Computed values

Q: What does r2SCAN meta-GGA give for tetragonal Zn₂PtNi₅ [I4/mmm]?
A: The bulk modulus B0 is 197 GPa.

Q: What does r2SCAN+rVV10 give for orthorhombic Bi₄Pb₃Pd₃ [Fmmm]?
A: The bulk modulus B0 is 72 GPa.

Q: What does HSE06 hybrid DFT give for Na16Li4H2(CH3)(CN2)8(NH2) [P1]?
A: The calculated direct band gap is 4.95 eV.

Q: What does r2SCAN+rVV10 give for tetragonal ZnPdTi₄ [P4/mmm]?
A: The G is 61 GPa and the Young's modulus is 159 GPa.

Task: estimate the r2SCAN meta-GGA result for orthorhombic SnNb₂B₃ [Cmmm].
Answer: net spin moment 0.00 μB/atom

Task: estimate the r2SCAN+U result for a (111)-oriented surface of orthorhombic AlNiBO₄ [Pnma].
Answer: surface formation energy 1.68 J/m2

Q: What does r2SCAN meta-GGA give for the (001) surface of Hg3CdIn2O4(BO3)2 [Pbam]?
A: The E_vac − E_VBM is 6.12 eV.

Task: estimate the r2SCAN+rVV10 result for a (0001)-oriented surface of hexagonal Ta₃In₂S₆ [P6̄2m].
Answer: surface formation energy 0.20 J/m2